Relaxed structures from a DFT study of Si on P's site at the Al core of the 30° Shockley partial in AlP (F-43m)

They can include metastable forms and reference structures, such as a clean host or a free molecule. Learned potentials proposed many of the starting structures, and made any amorphous part.

The defect in the perfect supercell (Al288P287Si, charge +1, net moment 2 μB), relaxed in r2SCAN:
576
Lattice="20.1282 -18.9771 0 20.1282 18.9771 0 0 0 15.4947" pbc="T T T"
P 20.127 -16.604 -0.001
Al 22.366 -15.813 -0.001
P 15.655 -13.442 -0.001
P 22.364 -13.442 0
Al 17.892 -12.65 0
Al 24.6 -12.652 0.001
P 11.183 -10.278 -0.001
P 17.891 -10.279 0
P 24.599 -10.279 0.001
Al 13.419 -9.487 0
Al 20.127 -9.488 0.001
Al 26.834 -9.489 0.005
P 13.419 -7.115 -0.001
P 20.127 -7.116 0.001
P 26.834 -7.116 0.004
Al 8.948 -6.324 -0.001
Al 15.655 -6.325 0
Al 22.362 -6.325 0.003
Al 29.064 -6.318 0.02
P 8.947 -3.952 -0.001
P 15.654 -3.953 0.001
P 22.36 -3.953 0.003
P 29.02 -3.949 0.041
Al 11.183 -3.162 0
Al 17.89 -3.162 0.002
Al 24.593 -3.16 0.008
P 11.182 -0.789 0
P 17.891 -0.79 0.002
P 24.597 -0.789 0.006
P 31.291 -0.758 0.033
Al 6.711 0.001 -0.001
Al 13.419 0 0.001
Al 20.126 0 0.003
Al 26.829 0.006 0.013
Al 33.537 -0.001 0.013
P 6.709 2.374 0
P 13.419 2.374 0
P 20.128 2.372 0.002
P 26.836 2.376 0.005
P 33.546 2.371 0.001
Al 8.946 3.163 0
Al 15.656 3.161 0
Al 22.364 3.164 0.003
Al 29.07 3.169 0.006
Al 35.783 3.165 0.002
P 8.945 5.538 0.001
P 15.657 5.536 -0.001
P 22.366 5.536 0
P 29.074 5.539 0.001
Al 11.182 6.322 0
Al 17.895 6.323 -0.001
Al 24.601 6.327 0.001
Al 31.31 6.328 0.001
P 11.182 8.703 0.002
P 24.603 8.699 -0.001
Al 26.839 9.491 -0.001
P 13.427 11.867 0.011
Al 31.237 -3.131 0.093
Al 19.011 -15.812 1.937
P 19.01 -13.441 1.936
P 25.718 -13.442 1.937
Al 21.246 -12.651 1.937
Al 14.538 -12.649 1.937
P 14.537 -10.278 1.936
P 21.245 -10.279 1.937
P 27.954 -10.279 1.939
Al 10.065 -9.486 1.936
Al 16.774 -9.487 1.937
Al 23.48 -9.489 1.939
P 10.066 -7.115 1.936
P 16.773 -7.116 1.937
P 23.479 -7.117 1.94
P 30.188 -7.116 1.944
Al 12.302 -6.324 1.936
Al 19.008 -6.325 1.938
Al 25.712 -6.325 1.944
Al 32.415 -6.318 1.947
P 5.593 -3.953 1.934
P 12.301 -3.952 1.936
P 19.008 -3.953 1.939
Al 7.83 -3.162 1.935
Al 14.537 -3.162 1.937
Al 21.242 -3.162 1.941
Al 34.653 -3.153 1.937
P 1.118 -0.79 1.934
P 7.828 -0.789 1.936
P 14.537 -0.789 1.937
P 21.244 -0.79 1.941
P 34.664 -0.787 1.939
Al 3.357 0.002 1.935
Al 10.064 0 1.936
Al 16.773 0 1.938
Al 23.478 0.002 1.943
Al 36.903 0.005 1.938
P 3.354 2.373 1.936
P 10.064 2.374 1.937
P 16.774 2.373 1.937
P 23.482 2.373 1.94
P 30.186 2.39 1.949
P 36.902 2.374 1.936
Al 5.591 3.163 1.937
Al 12.3 3.162 1.937
Al 19.01 3.162 1.938
Al 25.716 3.167 1.942
Al 32.427 3.168 1.94
P 12.3 5.537 1.937
P 19.012 5.534 1.936
P 25.72 5.537 1.939
P 32.429 5.537 1.937
Al 7.826 6.325 1.939
Al 14.537 6.322 1.934
Al 21.248 6.325 1.937
Al 27.955 6.33 1.939
P 14.54 8.7 1.936
P 21.25 8.698 1.934
P 27.957 8.7 1.936
Al 10.059 9.487 1.943
Al 16.78 9.486 1.932
Al 23.486 9.489 1.935
P 16.778 11.86 1.932
P 23.486 11.861 1.934
Al 19.017 12.649 1.931
Al 25.723 12.652 1.935
P 19.009 15.022 1.93
Al 21.251 15.817 1.93
P 25.693 -3.954 1.954
P 32.42 -3.949 1.98
Al 27.917 -3.154 1.972
P 27.944 -0.783 1.953
Al 30.173 0.025 1.966
P 20.129 -16.604 3.872
Al 22.366 -15.813 3.873
P 15.655 -13.44 3.873
P 22.364 -13.441 3.873
Al 24.6 -12.651 3.874
Al 17.892 -12.649 3.873
P 11.183 -10.277 3.873
P 17.891 -10.278 3.874
P 24.6 -10.279 3.875
Al 13.42 -9.486 3.873
Al 20.127 -9.488 3.874
Al 26.834 -9.489 3.876
P 13.419 -7.115 3.873
P 20.126 -7.117 3.875
P 26.834 -7.116 3.877
Al 8.948 -6.324 3.872
Al 15.655 -6.324 3.874
Al 22.36 -6.326 3.877
Al 29.066 -6.323 3.881
P 8.947 -3.952 3.872
P 15.655 -3.953 3.875
P 22.354 -3.954 3.882
P 29.064 -3.951 3.89
P 35.785 -3.953 3.862
Al 4.476 -3.161 3.869
Al 11.184 -3.162 3.873
Al 17.89 -3.162 3.876
Al 24.583 -3.159 3.889
Al 31.296 -3.153 3.902
P 4.473 -0.79 3.871
P 11.182 -0.789 3.873
P 17.891 -0.79 3.875
P 24.595 -0.788 3.883
P 31.306 -0.783 3.888
P 38.021 -0.789 3.87
Al 0.003 0.003 3.872
Al 6.71 0.001 3.872
Al 13.418 0 3.874
Al 20.126 0 3.877
Al 26.827 0.008 3.888
Al 33.543 0.006 3.877
P 6.709 2.373 3.873
P 13.418 2.373 3.873
P 20.128 2.372 3.875
P 26.834 2.378 3.882
P 33.547 2.375 3.874
Al 8.945 3.162 3.874
Al 15.655 3.161 3.872
Al 22.364 3.164 3.877
Al 29.067 3.176 3.885
Al 35.784 3.167 3.874
P 8.945 5.535 3.874
P 15.656 5.536 3.871
P 22.366 5.535 3.874
P 29.073 5.544 3.878
Al 11.181 6.323 3.875
Al 17.894 6.324 3.871
Al 24.602 6.327 3.875
Al 31.311 6.33 3.874
P 11.182 8.697 3.874
P 17.895 8.697 3.869
P 24.604 8.699 3.872
Al 13.417 9.486 3.872
Al 20.132 9.487 3.87
Al 26.84 9.49 3.873
P 13.421 11.86 3.869
P 20.132 11.86 3.868
P 26.84 11.862 3.872
Al 15.657 12.652 3.867
Al 22.369 12.652 3.869
P 22.366 15.024 3.867
Al 17.894 15.818 3.867
Al 19.012 -15.811 5.809
P 19.01 -13.441 5.81
P 25.719 -13.441 5.81
Al 14.538 -12.648 5.81
Al 21.247 -12.65 5.81
P 14.537 -10.277 5.81
P 21.246 -10.278 5.811
P 27.955 -10.279 5.811
Al 10.065 -9.486 5.81
Al 16.774 -9.487 5.811
Al 23.481 -9.488 5.811
P 10.065 -7.115 5.81
P 16.773 -7.115 5.811
P 23.48 -7.116 5.813
P 30.192 -7.117 5.811
Al 12.302 -6.324 5.81
Al 19.008 -6.325 5.812
Al 25.714 -6.325 5.814
Al 32.428 -6.329 5.805
P 5.594 -3.952 5.806
P 12.3 -3.952 5.81
P 19.006 -3.953 5.815
P 25.713 -3.953 5.821
P 32.435 -3.956 5.815
Al 7.83 -3.162 5.808
Al 14.536 -3.162 5.811
Al 21.24 -3.161 5.818
Al 27.945 -3.158 5.823
Al 34.669 -3.159 5.799
P 1.12 -0.789 5.807
P 7.828 -0.79 5.809
P 14.536 -0.79 5.811
P 21.243 -0.79 5.816
P 27.953 -0.788 5.822
P 34.667 -0.789 5.808
Al 3.358 0.002 5.808
Al 10.064 0 5.81
Al 16.772 0 5.811
Al 23.477 0.004 5.818
Al 30.186 0.01 5.82
Al 36.905 0.004 5.807
P 3.355 2.373 5.809
P 10.064 2.373 5.81
P 16.773 2.372 5.809
P 23.481 2.374 5.816
P 30.191 2.378 5.818
P 36.903 2.374 5.809
Al 5.592 3.163 5.81
Al 12.3 3.161 5.81
Al 19.01 3.162 5.811
Al 25.715 3.168 5.817
Al 32.428 3.169 5.811
P 12.301 5.534 5.81
P 19.012 5.534 5.808
P 25.719 5.538 5.814
P 32.429 5.538 5.811
Al 7.827 6.325 5.811
Al 14.537 6.321 5.808
Al 21.248 6.325 5.809
Al 27.954 6.331 5.815
P 14.541 8.695 5.804
P 21.25 8.697 5.806
P 27.957 8.701 5.812
Al 10.062 9.486 5.81
Al 16.777 9.486 5.804
Al 23.486 9.489 5.808
P 16.778 11.859 5.8
P 23.487 11.861 5.805
Al 19.016 12.651 5.803
Al 25.723 12.653 5.808
P 19.016 15.023 5.799
Al 21.252 15.817 5.804
P 20.13 -16.603 7.745
Al 22.367 -15.812 7.746
P 15.656 -13.44 7.747
P 22.365 -13.441 7.747
Al 24.601 -12.651 7.747
Al 17.893 -12.649 7.746
P 11.183 -10.277 7.747
P 17.892 -10.278 7.747
P 24.601 -10.278 7.748
Al 13.419 -9.486 7.747
Al 20.128 -9.487 7.748
Al 26.835 -9.49 7.747
P 13.419 -7.115 7.747
P 20.127 -7.115 7.749
P 26.836 -7.116 7.749
Al 8.948 -6.324 7.746
Al 15.655 -6.324 7.748
Al 22.362 -6.325 7.75
Al 29.069 -6.328 7.744
P 8.946 -3.952 7.746
P 15.653 -3.953 7.749
P 35.796 -3.956 7.727
Al 4.48 -3.161 7.743
Al 11.183 -3.162 7.747
Al 31.305 -3.157 7.729
P 4.474 -0.789 7.745
P 11.182 -0.79 7.747
P 17.89 -0.79 7.749
P 38.024 -0.789 7.741
Al 0.005 0.003 7.743
Al 6.711 0.001 7.746
Al 13.418 0 7.748
Al 33.55 0.007 7.741
P 6.71 2.373 7.747
P 13.418 2.372 7.747
P 20.127 2.373 7.749
P 33.548 2.376 7.746
Al 8.946 3.162 7.747
Al 15.655 3.159 7.747
Al 35.786 3.168 7.745
P 8.946 5.535 7.747
P 15.658 5.532 7.743
P 22.365 5.537 7.748
Al 11.182 6.322 7.746
Al 17.895 6.322 7.744
Al 24.6 6.329 7.749
Al 31.311 6.329 7.747
P 11.184 8.696 7.745
P 17.897 8.694 7.739
P 24.602 8.7 7.746
Al 13.421 9.481 7.738
Al 20.134 9.486 7.742
Al 26.839 9.492 7.748
P 13.426 11.854 7.734
P 20.135 11.859 7.737
P 26.839 11.863 7.746
Al 15.663 12.648 7.736
Al 22.372 12.652 7.742
P 22.373 15.024 7.738
Al 17.903 15.817 7.734
P 22.363 -3.953 7.754
P 29.075 -3.954 7.757
Al 17.888 -3.162 7.75
Al 24.597 -3.159 7.755
P 24.599 -0.789 7.756
P 31.313 -0.788 7.754
Al 20.125 0.001 7.751
Al 26.832 0.005 7.755
P 26.836 2.375 7.755
Al 22.362 3.165 7.751
Al 29.07 3.168 7.752
P 29.075 5.538 7.752
P 32.452 -3.966 9.649
Al 19.014 -15.81 9.681
P 19.011 -13.44 9.683
P 25.719 -13.441 9.684
Al 14.538 -12.648 9.683
Al 21.248 -12.649 9.683
P 14.538 -10.278 9.684
P 21.247 -10.278 9.685
P 27.955 -10.279 9.684
Al 10.065 -9.487 9.684
Al 16.774 -9.487 9.684
Al 23.482 -9.488 9.684
P 10.065 -7.115 9.683
P 16.773 -7.115 9.685
P 23.482 -7.115 9.687
P 30.193 -7.12 9.68
Al 12.301 -6.324 9.684
Al 19.009 -6.324 9.686
Al 25.717 -6.327 9.685
Al 32.428 -6.341 9.661
P 5.593 -3.952 9.682
P 12.3 -3.952 9.684
P 19.008 -3.953 9.687
P 25.719 -3.954 9.695
Al 7.83 -3.162 9.683
Al 14.536 -3.162 9.685
Al 21.242 -3.161 9.689
Al 27.95 -3.156 9.684
Al 34.686 -3.154 9.655
P 1.121 -0.789 9.68
P 7.828 -0.789 9.683
P 14.536 -0.79 9.685
P 21.244 -0.789 9.688
P 27.955 -0.789 9.696
P 34.672 -0.787 9.676
Al 3.359 0.003 9.682
Al 10.064 0 9.684
Al 16.772 0 9.686
Al 23.478 0.003 9.69
Al 30.185 0.009 9.679
Al 36.91 0.006 9.676
P 3.355 2.374 9.683
P 10.064 2.373 9.684
P 16.773 2.373 9.685
P 23.481 2.374 9.688
P 30.194 2.377 9.692
P 36.904 2.375 9.681
Al 5.592 3.164 9.683
Al 12.3 3.161 9.684
Al 19.009 3.162 9.685
Al 25.715 3.167 9.689
Al 32.431 3.169 9.682
P 12.301 5.535 9.683
P 19.011 5.535 9.683
P 25.719 5.538 9.686
P 32.429 5.538 9.685
Al 7.826 6.324 9.683
Al 14.54 6.314 9.679
Al 21.247 6.326 9.684
Al 27.954 6.329 9.687
P 14.546 8.688 9.67
P 21.249 8.698 9.681
P 27.957 8.7 9.684
Al 10.062 9.482 9.679
Al 16.783 9.48 9.675
Al 23.485 9.49 9.683
P 16.787 11.853 9.667
P 23.486 11.862 9.68
Al 19.023 12.648 9.674
Al 25.723 12.653 9.682
P 19.03 15.02 9.663
Al 21.264 15.817 9.674
Al 31.287 -3.135 11.504
P 20.129 -16.603 11.619
Al 22.368 -15.812 11.62
P 15.656 -13.44 11.62
P 22.365 -13.44 11.621
Al 24.601 -12.651 11.62
Al 17.893 -12.649 11.62
P 11.183 -10.278 11.621
P 17.892 -10.278 11.621
P 24.601 -10.278 11.622
Al 13.419 -9.487 11.621
Al 20.128 -9.487 11.621
Al 26.836 -9.489 11.619
P 13.419 -7.115 11.621
P 20.128 -7.116 11.622
P 26.836 -7.115 11.624
Al 8.947 -6.324 11.62
Al 15.655 -6.325 11.621
Al 22.363 -6.325 11.623
Al 29.071 -6.334 11.61
P 8.947 -3.952 11.62
P 15.654 -3.953 11.622
P 22.362 -3.953 11.625
P 29.073 -3.958 11.641
P 35.828 -3.967 11.569
Al 4.478 -3.161 11.619
Al 11.183 -3.162 11.621
Al 17.889 -3.162 11.623
Al 24.595 -3.159 11.629
P 4.474 -0.789 11.619
P 11.182 -0.789 11.621
P 17.89 -0.79 11.623
P 24.598 -0.789 11.627
P 31.317 -0.776 11.636
P 38.023 -0.79 11.614
Al 0.008 0.005 11.617
Al 6.711 0.001 11.62
Al 13.418 0 11.622
Al 20.125 0.001 11.624
Al 26.829 0.007 11.63
Al 33.558 0.01 11.607
P 6.71 2.374 11.62
P 13.418 2.374 11.621
P 20.127 2.373 11.623
P 26.835 2.375 11.626
P 33.548 2.377 11.621
Al 8.946 3.162 11.621
Al 15.656 3.161 11.622
Al 22.363 3.165 11.624
Al 29.07 3.168 11.627
Al 35.787 3.168 11.617
P 8.946 5.537 11.621
P 15.657 5.535 11.62
P 22.365 5.536 11.621
P 29.074 5.537 11.623
Al 11.182 6.321 11.62
Al 17.895 6.323 11.619
Al 24.601 6.328 11.622
Al 31.311 6.328 11.622
P 11.184 8.7 11.618
P 17.896 8.696 11.616
P 24.602 8.7 11.62
Al 13.429 9.459 11.606
Al 20.134 9.487 11.618
Al 26.839 9.491 11.621
P 13.444 11.84 11.583
P 20.134 11.86 11.614
P 26.839 11.863 11.619
Al 15.684 12.636 11.605
Al 22.371 12.652 11.617
P 22.369 15.024 11.617
Al 17.933 15.818 11.598
Al 32.452 -6.446 13.524
Al 34.783 -3.15 13.498
Al 19.014 -15.813 13.556
P 19.009 -13.442 13.557
P 25.72 -13.439 13.558
Al 21.247 -12.651 13.558
Al 14.537 -12.65 13.558
P 14.537 -10.279 13.557
P 21.246 -10.279 13.558
P 27.954 -10.274 13.559
Al 10.065 -9.487 13.557
Al 16.773 -9.488 13.558
Al 23.482 -9.488 13.559
P 10.065 -7.115 13.557
P 16.773 -7.116 13.558
P 23.482 -7.116 13.56
P 30.182 -7.106 13.562
Al 12.301 -6.324 13.557
Al 19.009 -6.325 13.559
Al 25.716 -6.324 13.562
P 5.593 -3.952 13.556
P 12.3 -3.952 13.558
P 19.008 -3.953 13.56
P 25.715 -3.952 13.564
Si 32.404 -3.924 13.628
Al 7.83 -3.161 13.557
Al 14.536 -3.162 13.559
Al 21.242 -3.162 13.561
Al 27.945 -3.152 13.58
P 1.119 -0.79 13.555
P 7.828 -0.789 13.557
P 14.536 -0.789 13.559
P 21.244 -0.79 13.561
P 27.949 -0.786 13.567
P 34.657 -0.784 13.555
Al 3.358 0.002 13.556
Al 10.065 0.001 13.558
Al 16.773 0 13.56
Al 23.478 0.003 13.564
Al 30.179 0.005 13.579
Al 36.916 0.004 13.553
P 3.355 2.374 13.557
P 10.064 2.375 13.558
P 16.774 2.373 13.559
P 23.482 2.374 13.561
P 30.191 2.375 13.562
P 36.899 2.374 13.556
Al 5.593 3.164 13.557
Al 12.301 3.162 13.558
Al 19.01 3.162 13.559
Al 25.716 3.167 13.563
Al 32.428 3.165 13.56
P 12.301 5.538 13.558
P 19.012 5.535 13.557
P 25.719 5.537 13.559
P 32.429 5.535 13.558
Al 7.829 6.324 13.558
Al 14.54 6.32 13.557
Al 21.248 6.325 13.558
Al 27.955 6.329 13.559
P 14.542 8.699 13.554
P 21.249 8.698 13.555
P 27.957 8.7 13.557
Al 10.065 9.476 13.558
Al 16.783 9.482 13.553
Al 23.486 9.489 13.556
P 16.783 11.857 13.55
P 23.486 11.861 13.555
Al 19.022 12.648 13.552
Al 25.723 12.653 13.556
P 19.014 15.022 13.55
Al 21.256 15.816 13.554
P 35.777 -3.959 15.493
Al 4.477 -3.161 15.492
P 4.473 -0.789 15.493
P 38.017 -0.79 15.493
Al 0.004 0.002 15.492
P 17.896 8.696 15.491
Al 13.421 9.473 15.492
Al 20.134 9.487 15.492
P 20.133 11.86 15.49
P 26.84 11.862 15.493
Al 15.672 12.643 15.485
Al 22.371 12.651 15.492
P 22.367 15.024 15.491
Al 17.905 15.819 15.486
